Calculated properties

- TiTa2NbMo4 [R-3m], (11-20) surface, 6.8 Å film: r2SCAN+SOC calculated E_g 0.00 eV
- (001)-oriented Sn₄S₅ surface [I4/m], 11.1 Å thick film: DFT-LDA vacuum work function 4.82 eV
- HfCo₄Ag [F-43m]: PBEsol+DMFT largest lasting magnetic moment of any d shell in the paramagnetic regime 0.599 μ_B, maximum equal-time d-shell moment 1.540 μ_B
- AgFeRh₄Ga₂ [P4/mmm]: MS1 net magnetic moment μ 0.59 Bohr magnetons per atom